DFT results

At the DFT-r2SCAN level, As₂CuDy(1 0 2) surface in P4/nmm (CuAs-terminated, with Dy beneath) shows a tensile surface stress averaged over directions of 0.0 N/m.

At the r2SCAN+U level, wolframite-type MoNiO₄(0 1 0) surface (terminated by 2 O, with Ni beneath) shows a tensile surface stress averaged over directions of 1.2 N/m.

At the DFT-r2SCAN level, omega-Hf(0001) surface (terminated by a half-occupied layer of Hf, with 2 Hf beneath) shows a tensile surface stress averaged over directions of 1.2 N/m.

At the r2SCAN+rVV10 level, the (110) surface of La4AsP3 in Cmmm (ending in half a plane of AsP over 2 La) shows a tensile surface stress averaged over directions of -0.4 N/m.

According to DFT-r2SCAN, the (010) surface of BaCoS2 in P-1 (ending in S over Ba) has a tensile surface stress averaged over directions of 0.7 N/m.

According to DFT-r2SCAN, the (100) surface of rock-salt SnP in Fm-3m (ending in SnP over SnP) has a tensile surface stress averaged over directions of 1.4 N/m.

At the DFT-r2SCAN level, CaIrO₆Sc(101̄0) surface in P3̄1c (terminated by Sc (out of ScIrO₂), with 2 O, IrO₂ (out of ScIrO₂) and 2 O beneath) shows a tensile surface stress averaged over directions of 0.0 N/m.

According to DFT-r2SCAN, C₂Ca(1 1 0) surface in I4/mmm (C2Ca-terminated, with C2Ca beneath) has a tensile surface stress averaged over directions of 1.0 N/m.

At the DFT-r2SCAN level, the (170) surface of La2Au5Al8Si2 in Cmmm (ending in AlSi over Al) shows a tensile surface stress averaged over directions of -0.2 N/m.

At the DFT-r2SCAN level, CS₂Y₄(0 1 0) surface in Cmmm (terminated by a half-occupied layer of Y₂C, with Y beneath) shows a tensile surface stress averaged over directions of 0.5 N/m.

At the r2SCAN+U level, BaNiO₅Pr₂(1 0 0) surface in Immm (BaNiO5Pr2-terminated, with BaNiO5Pr2 beneath) (remark: 4f levels left out) shows a tensile surface stress averaged over directions of 1.4 N/m.

According to DFT-r2SCAN, Ge₂Ni₂U(0 0 1) surface in I4/mmm (terminated by a half-occupied layer of U, with Ge beneath) has a tensile surface stress averaged over directions of 1.9 N/m.